Q: What does PBEsol+D3(BJ) give for CH4N2Se [Pmc21] (on the lattice of CH4N2S) (remark: doubtful: a control may not isolate what it is meant to, or may not be quite as described)?
A: The calculated energy band gap is 2.8 eV.

Task: estimate the DFT-r2SCAN result for ordered Hf2.5Ti1.5Ta3 [Pm].
Answer: calculated energy band gap 0.0 eV

Task: estimate the DFT-HSE06 result for MgZn3Hg2Te6 [C2].
Answer: calculated energy band gap 1.5 eV

Q: What does DFT (LDA) give for Pd2Ge [P4/nmm]?
A: The calculated energy band gap is 0.0 eV.

Q: What does HISS give for UCo4Pb [F-43m]?
A: The calculated energy band gap is 0.0 eV.

Q: What does DFT-HSE06 give for cadmium germanium nitride [I-42d]?
A: The calculated energy band gap is 2.1 eV.

Q: What does MS2 give for Rb4O8ICl3 [Imm2] (+2% uniaxial strain along [010])?
A: The calculated energy band gap is 2.1 eV.

Task: estimate the HSE06+D3 result for arsenic trifluoride [Ama2].
Answer: calculated energy band gap 6.8 eV

Task: estimate the PBEsol+DMFT result for rutile molybdenum dioxide [P42/mnm] ((110)-plane biaxial strain: +0.75%).
Answer: calculated energy band gap 0.0 eV

Task: estimate the rev-vdW-DF2 result for Ti4NiAg [P4/mmm] ((110)-plane biaxial strain: -2%).
Answer: calculated energy band gap 0.0 eV

Q: What does DFT-HSE06 give for SrSbS4 [P-1]?
A: The calculated energy band gap is 1.8 eV.

Q: What does PBE0-1/3 give for SrPdBr6 [R-3]?
A: The calculated energy band gap is 3.1 eV.

Task: estimate the rev-vdW-DF2 result for Re2MoTe6 [C2/m].
Answer: calculated energy band gap 0.0 eV

Task: estimate the DFT-HSE06 result for MgSnH6 [P312].
Answer: calculated energy band gap 1.7 eV

Q: What does HSE06+D3(BJ) give for C10H12N2 [P21/c] (under an applied pressure of 1 GPa)?
A: The calculated energy band gap is 4.9 eV.

Q: What does HSE12s give for KHgF3 [Pm-3m]?
A: The calculated energy band gap is 2.8 eV.

Task: estimate the DFT-HSE06 result for a nanosheet of SnMoS4 (strained +0.8% along both in-plane axes).
Answer: calculated energy band gap 0.3 eV

Task: estimate the DFT-HSE06 result for TiSnPtSe6 [P312] (under an applied pressure of 2 GPa).
Answer: calculated energy band gap 0.5 eV

Task: estimate the vdW-DF3-opt2 result for C10H4F2O2Se [Pnma].
Answer: calculated energy band gap 3.1 eV

Task: estimate the vdW-DF2 result for VTe2 [P-6m2] (spins ferromagnetic) (remark: doubtful: the gap is so narrow that the bands may be crossed or inverted).
Answer: calculated energy band gap 0.1 eV

Q: What does vdW-DF-cx give for CuBiS2 [R-3m]?
A: The calculated energy band gap is 0.3 eV.
Measurements on CuBiS2 (Pnma) find a band gap of 1.65 eV (approximate value).

Q: What does DFT-PBEsol give for Zr3ReAl3Si2 [P-62m] (+3% strain along the [0001] axis, no transverse cell relaxation)?
A: The calculated energy band gap is 0.0 eV.

Task: estimate the DFT-PBEsol result for MgCd5S3Te3 [P3m1] (remark: doubtful: the gap is so narrow that the bands may be crossed or inverted).
Answer: calculated energy band gap 0.1 eV

Task: estimate the OFR2 result for Ti7Mn2 [C2/m].
Answer: calculated energy band gap 0.0 eV

Q: What does DFT-HSE06 give for AgPtCuAl5 [P4mm] (+1.5% strain along the [001] axis, no transverse cell relaxation)?
A: The calculated energy band gap is 0.0 eV.

Q: What does DFT-PBEsol give for Nb7Ni [R-3m] ([11-20] axis strained uniaxially by +1%)?
A: The calculated energy band gap is 0.0 eV.

Task: estimate the DFT-HSE06 result for wurtzite gallium arsenide [P63mc] (under +1.8% shear between [0001] and [1-100]).
Answer: calculated energy band gap 1.3 eV
In experiments on unstrained GaAs (F-43m), the band gap is 1.43 eV (bulk).

Task: estimate the WC result for Al2OTe2 [Imm2].
Answer: calculated energy band gap 2.4 eV

Task: estimate the HSE06+D3(BJ) result for C6H9N3S2 [P21] ((001)-plane biaxial strain: -3%) (remark: doubtful: the cell isn't fully relaxed).
Answer: calculated energy band gap 2.7 eV

Q: What does DFT-r2SCAN give for MnFe6Ni [Pmm2]?
A: The calculated energy band gap is 0.0 eV.

Task: estimate the HISS result for C12H4N2Se2 [P-1].
Answer: calculated energy band gap 1.2 eV

Q: What does DFT-HSE06 give for SrCu2GeS4 [P3221] ([11-20] axis strained uniaxially by +3%)?
A: The calculated energy band gap is 2.5 eV.
As measured, unstrained SrCu2GeS4 (trigonal) has a band gap of 2.8 eV.